Simulation summary

crystal	space group	method	atomic volume [Å³ per atom]
γ-MoC	P-6m2	DFT-LDA	10
TaMoCo6	P-6m2	PET-OMat-S (machine-learned potential)	12